First-principles data

crystal, case, theory, remark, "base-10 logarithm of the per-site net rate in s⁻¹ at 150 °C, assuming no competing reactions", "base-10 logarithm of the per-site net rate in s⁻¹ at 250 °C, assuming no competing reactions", "base-10 logarithm of the per-site net rate in s⁻¹ at 350 °C, assuming no competing reactions"
bare Pt(111) slab, "reaction HfCl4 → HfCl3* + Cl* at a full inhibitor layer of bis(dimethylamino)dimethylsilane (bound by SiMe2(NMe2)2 → SiC6H17N2* + ½ H2; 1.2 per nm²), less one molecule per cell,, 1.67 nm² periodic slab, gas held at 10 Pa", transition-state theory on r²SCAN+rVV10, "not checked against measurements; an unconfirmed saddle; the product can fall back, so it assumes a further step that takes 1 s; with estimated vibrations", -1.4, -0.9, -0.6